## hexagonal titanium (Ti) (P6_3/mmc), interstitial P atom, most stable site, P next to 6 Ti, P taken from PH3 with release of H2
RPBE on rescaled r2SCAN geometries results
remark: not checked against measurements
solution energy E_sol excluding zero-point energy: -0.82 eV
heat of solution with the ZPE correction calculated in r2SCAN: -0.98 eV